GGA-PBEsol predicts that Mn_Ru (site 3 of 3) in Al7RhRu6 (P4/mmm, #123) (doped with 8.33% manganese) has a mean density of states in a window of roughly ±0.4 eV centred on EF of 0.657 states/eV per atom, a DOS spin polarization near EF of -9.54 %, a net spin magnetisation per cell of 3.028 μB and a largest atomic spin magnetic moment of 2.750 μB.
r²SCAN gives Be substituting for Mn in MnAl (Pm-3m) (25% Be) a mean density of states in a window of roughly ±0.4 eV centred on EF of 0.466 states/eV per atom, a DOS spin polarization near EF of -54.02 %, a net spin magnetisation per cell of 9.289 μB and a largest atomic spin magnetic moment of 3.228 μB.
r2SCAN-L predicts that CuPSe (Pnma, #62) has a mean density of states in a window of roughly ±0.4 eV centred on EF of 0.199 states/eV per atom.
HSE gives ZrTi3O (Pm-3m, #221) a mean density of states in a window of roughly ±0.4 eV centred on EF of 0.527 states/eV per atom.